PBEsol gives the sodium rhodium fluoride NaRhF₆ in R3̄ (-1.6% biaxial strain in the (0001) plane) a wavenumber of the lowest-lying optical phonon at the Brillouin zone centre (negative if imaginary) of 65.42 1/cm.